crystal, symmetry, method, result
hexagonal La3RhPdPtSn3, "P-6, hexagonal", r2SCAN, D(E_F) with spin-orbit interaction 0.31 per eV per atom
tetragonal MgWRh2, "P4/mmm, tetragonal", r2SCAN, Fermi-level density of states 0.55 per eV per atom
CaSbS3, Pnma, r2SCAN, imaginary part of the interband dielectric function at 3 eV 6.6; imaginary part of the interband dielectric function at 5 eV 11
tetragonal MgRh2PdC, "P4/mmm, tetragonal", r2SCAN, 450 nm reflectance 47 %; 550 nm reflectance 57 %; 633 nm reflectance 60 %; 650 nm reflectance 61 %
rhombohedral Tl2Pt(IO3)6, "R-3, rhombohedral", r2SCAN, mean Bader atomic volume of thallium 27.5 Å³; mean Bader atomic volume of platinum 12.4 Å³; mean Bader atomic volume of iodine 16.6 Å³; mean Bader atomic volume of oxygen 14.7 Å³
monoclinic RbNdW2O8, "C2/c, monoclinic", r2SCAN, elastic modulus c44 55.2 GPa; elastic modulus c55 48.4 GPa; elastic modulus c66 54.5 GPa; elastic modulus c15 2.3 GPa; elastic modulus c25 12.8 GPa; elastic modulus c35 24.3 GPa
LaAuSi, I-4m2, r2SCAN, closest Si–Si contact distance 2.40 angstrom; nearest-neighbour Au–Si distance 2.48 angstrom; nearest-neighbour La–Au distance 3.25 angstrom
Zr3Ni2PdAl3, P-62m, r2SCAN, volume-normalized absorption cross section of a small nanosphere in water (400–700 nm) 12 μm²/μm³; volume-normalized absorption cross section of a small nanosphere in water (700–1350 nm) 3.6 μm²/μm³
monoclinic La4GeBiTe2, "P2/m, monoclinic", r²SCAN+rVV10, bulk modulus B 58 GPa
monoclinic Ag2Mo2O5(SeO3)2, "C2/c, monoclinic", r2SCAN, average Bader charge of Ag 0.82 e; average Bader charge of Mo 2.79 e; average Bader charge of Se 2.11 e; average Bader charge of O -1.04 e
tetragonal Ba2Cu3AlGe4, "P-4m2, tetragonal", r2SCAN, λ at the reflectance dip 620 nm; reflectivity at the bottom of the spectral dip 39 %
monoclinic Li2C5O5·2H2O, "C2/c, monoclinic", r²SCAN+rVV10, shear modulus 10.4 GPa; Young modulus 28.2 GPa; Poisson's ratio ν 0.36; density 1.83 g/cm3; modulus of hydrostatic compression 26.0 GPa; universal anisotropic index 8.6
monoclinic CuI2Cl, "P21/m, monoclinic", r²SCAN+rVV10 shifted to the HSE06 gap, long-wavelength index of refraction 2.67; optical dielectric constant 7.15; refractive index at 589 nm 3.69; birefringence Δn at long wavelengths 0.982; birefringence at 589 nm 2.377; photon energy hν at the 1 per micron onset of direct absorption 1.83 eV
Mg3Pd2Si, C2/m, r2SCAN, nearest-neighbour Pd–Si distance 2.42 angstrom; nearest-neighbour Mg–Pd distance 2.69 angstrom
NbV5Rh2, P-4m2, r2SCAN, bulk modulus B 227 GPa
Be2MnF6, C2/c, r²SCAN+U, Mn magnetic moment 4.19 μ_B